We ran SevenNet-0 (machine-learned potential) on RhAgTe4 [P2/m] (remark: without LO-TO splitting) and found that its highest-frequency Γ mode without LO–TO splitting is 164 1/cm.
We ran PET-OMAD-S+D3(BJ) (machine-learned potential) on AuBr₆Cs₂Cu [I4/mmm, #139] (remark: without LO-TO splitting) and found that its highest-frequency Γ mode without LO–TO splitting is 292 1/cm.
When GeO₆Pd₂ [C2/m, #12] is calculated with rVV10 (remark: without LO-TO splitting), the highest-frequency Γ mode without LO–TO splitting is 573 1/cm.
We ran MACE-MPA-0 (machine-learned potential) on N₃VZr₂ [Immm, #71] (remark: without LO-TO splitting) and found that its highest-frequency Γ mode without LO–TO splitting is 526 1/cm.
When O₄ScW [Cmmm, #65] is calculated with DFT-PBEsol (remark: without LO-TO splitting), the highest-frequency Γ mode without LO–TO splitting is 817 1/cm.
We ran DFT-PBEsol on C₅Ta₂VW₂ [I4/mmm, #139] (remark: without LO-TO splitting) and found that its highest-frequency Γ mode without LO–TO splitting is 774 1/cm.
We ran PET-OMat-S (machine-learned potential) on Rh₅V₄ [I4/mmm, #139] (remark: without LO-TO splitting) and found that its highest-frequency Γ mode without LO–TO splitting is 270 1/cm.
We ran DFT (LDA) on YBiO2I2 [P4mm] (remark: without LO-TO splitting) and found that its highest-frequency Γ mode without LO–TO splitting is 483 1/cm.
We ran vdW-DF-C09 on Bi₂PoSe₂ [R3m, #160] (remark: without LO-TO splitting) and found that its highest-frequency Γ mode without LO–TO splitting is 159 1/cm.
When CoFe₅Mn₂ [P6̄m2, #187] is calculated with DFT-PBEsol (remark: without LO-TO splitting), the highest-frequency Γ mode without LO–TO splitting is 326 1/cm.
When BaRhTeO6 [P312] is calculated with MACE-MPA-0 (machine-learned potential) (remark: without LO-TO splitting), the highest-frequency Γ mode without LO–TO splitting is 602 1/cm.
We ran DFT-PBEsol on Fe2Al3 [I4/mmm] (remark: without LO-TO splitting) and found that its highest-frequency Γ mode without LO–TO splitting is 402 1/cm.
We ran DFT-PBEsol on Co₄FeNi₈ [C2/m, #12] (remark: without LO-TO splitting) and found that its highest-frequency Γ mode without LO–TO splitting is 289 1/cm.
When AlCuIrNb [F4̄3m, #216] is calculated with DFT-PBEsol (remark: without LO-TO splitting), the highest-frequency Γ mode without LO–TO splitting is 284 1/cm.
When Co₃VZr₂ [P6₃/mmc, #194] is calculated with SevenNet-l3i5 (machine-learned potential) (remark: without LO-TO splitting), the highest-frequency Γ mode without LO–TO splitting is 267 1/cm.
When Ni₂SbSn [Pmmn, #59] is calculated with DFT-PBEsol (remark: without LO-TO splitting), the highest-frequency Γ mode without LO–TO splitting is 279 1/cm.